Computed values

Crystal; System; Method; Remark; Result
β-Si3N4(0001) with 6.0 NH2 and 6.0 NH per nm²; reaction N-H* + Sn(iPr)(NMe2)3 → N-Sn(iPr)(NMe2)2* + HNMe2 (first ligand exchange), 1.50 nm² cell; HSE06-D3(BJ)//r2SCAN+rVV10; -; "calculated HOMO–LUMO gap of the thin slab before reaction (including surface states) 4.14 eV; slab HOMO energy vs. vacuum before reaction -4.86 eV; slab ε_LUMO referenced to the vacuum level (before reaction) -0.73 eV; calculated E_LUMO − E_HOMO of the thin slab in the TS configuration (surface states counted) 3.84 eV; calculated thin-slab Eg including surface states after reaction and desorption of any gaseous byproduct 4.10 eV; E_HOMO − E_vac of the slab after the reaction step with any gaseous product removed -4.94 eV"
(2×1) Si0.5Ge0.5(100) with one hydrogen atom chemisorbed on each atom of the surface dimers; "etch step H(g) → H (on the site's neighbour Si), with none of the surface's bonds parted (the first reaction of H• near the Si-Si back bond of (*Si)2SiH2; once the site has reacted with 1 H2), near the site: one Si that starts bonded to Si at 2.35, Si at 2.36, Si at 2.39 and Ge at 2.41 Å, 1.22 nm² cell"; HSE06-D3(BJ)//r2SCAN+rVV10; "its k-points omit Γ, so the gap may be too wide; one random arrangement of the alloy"; "calculated HOMO–LUMO gap of the thin slab before the step, including surface states 2.15 eV; slab HOMO energy vs. vacuum before the reaction step -5.28 eV; position of the slab's lowest empty level prior to reaction, with the vacuum level set to zero -3.13 eV; calculated post-reaction thin-slab bandgap (products adsorbed, surface states included) 0.81 eV"
α-cristobalite SiO2(101) with 4.9 × 10¹⁴ NH2 cm⁻²; etch step (*O)3Si(NH2) + HF(g) → (*O)2SiF(NH2) + *OH (HF breaking the Si-O back bond), simulation box with 1.63 nm² in-plane area; HSE06-D3(BJ)//r2SCAN+rVV10; "the saddle covers only a later part of the step; the surface is metastable, as it has a lower form"; calculated thin-slab energy gap at the reaction saddle point, taking surface states into account 5.66 eV